Q: What does DFT-PBE give for Re3Ir [I4/mmm] (-1% biaxial strain in the (001) plane)?
A: The density of electronic states g(E) within roughly 0.2 eV on either side of the Fermi level is 0.733 states/eV per atom, the average Fermi velocity is 5.749 10⁵ m/s, the strain-induced change in total energy is 6.174 meV atom⁻¹ and the mean in-plane stress (negative in compression) is -7.075 GPa.

Q: What does DFT-PBE give for AuIn2 [Fm-3m]?
A: The density of electronic states g(E) within roughly 0.2 eV on either side of the Fermi level is 0.351 states/eV per atom and the average Fermi velocity is 11.56 10⁵ m/s.

Q: What does LDA (VWN) give for Re [Fm-3m]?
A: The density of electronic states g(E) within roughly 0.2 eV on either side of the Fermi level is 0.868 states/eV per atom and the average Fermi velocity is 7.390 10⁵ m/s.

Task: estimate the r²SCAN+rVV10 result for Fe2SSe [P4/nmm] (+1.5% biaxial strain in the (001) plane) (remark: doubtful).
Answer: density of electronic states g(E) within roughly 0.2 eV on either side of the Fermi level 0.593 states/eV per atom